formula; space group; case; method; remark; isotropic ²⁹Si hyperfine coupling a [MHz]; axial ²⁹Si hyperfine coupling b (A∥ = a + 2b) [MHz]
zinc-blende silicon carbide; -; Co atom occupying a Si lattice site (Co_{Si}), 3C polytype, charge 0, spin 1/2, about Cs symmetry, nucleus: Si with 4 C at 1.87 to 1.89 Å, 3.13 Å from the atom with the most spin, mean of 2 alike; HSE; the isotropic part lacks core polarization; -24.2; -1.64
diamond cubic silicon; -; Li-vacancy pair (Li_{i}–Vac_{Si}), charge +1, spin 1, about C3v symmetry, nucleus: Si with 4 Si at 2.35 to 2.36 Å, 5.78 Å from the atom with the most spin, mean of 6 alike; r2SCAN on HSE06 geometries; the isotropic part lacks core polarization; -4.10; -1.12
Si2N2O; Cmc21; B on Si's site next to P on Si's site, charge +1, spin 1/2, about C1 symmetry, nucleus: Si with 1 O at 1.60 Å and 3 N at 1.70 to 1.81 Å, 1.81 Å from the atom with the most spin; PBEsol on HSE06 geometries; "not fully relaxed; the isotropic part lacks core polarization"; 19.3; 0.15
zinc-blende SiGe; -; Ta atom occupying a Si lattice site (Ta_{Si}), an ordered alloy, charge -1, spin 1, about Td symmetry, nucleus: Si with 4 Ge at 2.39 to 2.40 Å, 3.96 Å from the atom with the most spin, mean of 12 alike; DD-PBE0 on HSE06 geometries; the isotropic part lacks core polarization; -28.8; -0.73
α-quartz silica; -; Li-Al pair (Li_{i}–Al_{Si}), charge -1, spin 1/2, about C1 symmetry, nucleus: Si with 4 O at 1.65 to 1.73 Å, with the most spin; DD-PBE0 on HSE06 geometries; "this charge is never the stable one; the isotropic part lacks core polarization"; -383; -24.2
hexagonal germania; -; Si-Al pair (Si_{Ge}–Al_{Ge}), charge +1, spin 1, about C1 symmetry, nucleus: Si with 4 O at 1.60 to 1.70 Å, part of the defect, 4.53 Å from the atom with the most spin; HSE; the isotropic part lacks core polarization; 14.3; -0.39
zircon-type hafnium silicate; -; Cu atom occupying a Hf lattice site (Cu_{Hf}), charge -2, spin 1/2, about C2v symmetry, nucleus: Si with 4 O at 1.62 to 1.64 Å, 3.51 Å from the atom with the most spin, mean of 2 alike; PBEsol on HSE06 geometries; the isotropic part lacks core polarization; -10.9; -1.55
β-silicon nitride; -; Re atom occupying a Si lattice site (Re_{Si}), charge 0, spin 1/2, about Cs symmetry, nucleus: Si with 4 N at 1.71 to 1.75 Å, 2.98 Å from the atom with the most spin, mean of 2 alike; r2SCAN on HSE06 geometries; the isotropic part lacks core polarization; -1.24; -1.02
monoclinic ZrO2; P21/c; Si on Zr's site next to interstitial H, charge 0, spin 1/2, about C1 symmetry, nucleus: Si with 3 O at 1.63 to 1.66 Å and 1 Zr at 2.87 Å, part of the defect and with the most spin; PBEsol on HSE06 geometries; "this charge is never the stable one; the isotropic part lacks core polarization"; -980; -50.1
monoclinic hafnia; #14; Zr-Si pair (Zr_{Hf}–Si_{Hf}), charge +1, spin 1/2, about C1 symmetry, nucleus: Si with 5 O at 1.70 to 1.89 Å, part of the defect, 2.76 Å from the atom with the most spin; r2SCAN on HSE06 geometries; the isotropic part lacks core polarization; 16.9; -0.49